{"compound": "CaHf5Pd", "space_group": "P1", "method": "DFT-r2SCAN", "D_calc [g cm⁻³]": 10.53, "energy relative to competing phases [meV atom⁻¹]": 53, "cohesive energy (E_coh) [eV/atom]": 5.60, "DOS at the Fermi level [per eV per atom]": 0.76}
{"compound": "Rh₂WO₆", "space_group": "P4₂/mnm", "method": "r2SCAN+rVV10", "D_calc [g cm⁻³]": 8.37, "energy relative to competing phases [meV atom⁻¹]": -10, "cohesive energy (E_coh) [eV/atom]": 5.67}
{"compound": "ThScAu₂InSn", "space_group": "P3m1", "method": "DFT-r2SCAN", "D_calc [g cm⁻³]": 10.68, "energy relative to competing phases [meV atom⁻¹]": 76, "cohesive energy (E_coh) [eV/atom]": 4.46, "DOS at the Fermi level [per eV per atom]": 0.21}
{"compound": "Tl₅PbSi₃", "space_group": "P3̄m1", "method": "DFT-r2SCAN", "D_calc [g cm⁻³]": 8.76, "energy relative to competing phases [meV atom⁻¹]": 44, "cohesive energy (E_coh) [eV/atom]": 2.99, "DOS at the Fermi level [per eV per atom]": 0.34}
{"compound": "CuFeSc₂O₆", "space_group": "Pbam", "method": "r2SCAN+U", "D_calc [g cm⁻³]": 4.63, "energy relative to competing phases [meV atom⁻¹]": 67}
{"compound": "Mg3ScN3", "space_group": "P2/m", "method": "DFT-r2SCAN", "D_calc [g cm⁻³]": 2.91, "energy relative to competing phases [meV atom⁻¹]": 115, "cohesive energy (E_coh) [eV/atom]": 4.53}
{"compound": "Nb3CrMn2AlSi2", "space_group": "Amm2", "method": "DFT-r2SCAN", "D_calc [g cm⁻³]": 6.41, "energy relative to competing phases [meV atom⁻¹]": 89, "cohesive energy (E_coh) [eV/atom]": 5.10, "DOS at the Fermi level [per eV per atom]": 0.38}
{"compound": "KZnSb", "space_group": "P6₃/mmc", "method": "r2SCAN+rVV10", "D_calc [g cm⁻³]": 4.12, "energy relative to competing phases [meV atom⁻¹]": -99, "cohesive energy (E_coh) [eV/atom]": 2.30}